DFT results

Calculations on rhombohedral NaBiSe₂ (R3̄m) (with the lattice vectors of NaInSe₂) with PW91 yield an electron band mass of 0.17 m₀.
With GGA-PBEsol, we obtain for orthorhombic Al₂Ti (Immm) (with the lattice vectors of Al₂Cu) a DOS near E_F (about ±0.2 eV) of 1.157 states/eV per atom and a mean magnitude of the group velocity on the Fermi surface of 2.770 10⁵ m/s.
Calculations on cubic sodium (Im3̄m) (at 2 GPa) with PET-OMAD-S (machine-learned potential) yield an isotropic shear modulus μ (Hill approximation) of 3.49 GPa, a polycrystalline Young's modulus (Hill) of 9.72 GPa, a C11 of 15.88 GPa, a C12 of 14.21 GPa, a C44 of 8.07 GPa and a Voigt-Reuss-Hill Poisson ratio ν_VRH of 0.390. In experiments on Na (Im-3m) at ambient pressure, the C12 is 6.1 GPa (single crystal, 300 K) and the C44 is 4.2 GPa (300 K). In experiments on Na (bcc, Im-3m) at ambient pressure, the shear modulus is 2.52 GPa, the Young's modulus is 6.8 GPa and the Poisson's ratio is 0.34 (298 K, annealed). In experiments on Na (cubic, Im-3m) at ambient pressure, the C11 is 7.3 GPa (single crystal, 298 K, adiabatic).
With GGA-PBEsol, we obtain for cubic lithium sulphide (under biaxial strain of +1.2% in the (111) plane) an incompressibility of 39 GPa. In the lab, unstrained Li2S (Fm-3m) shows a bulk modulus of 52 GPa.